Crystal	Space group	System	Method	Electron effective mass m* [m0]
Al₅B₂P₂As₅	R3m	ε_biax = +1% in the (0001) plane	SCAN	0.28
Ba₅SrTi₄O₁₄	Amm2	4.5 GPa	PBEsol+U	0.65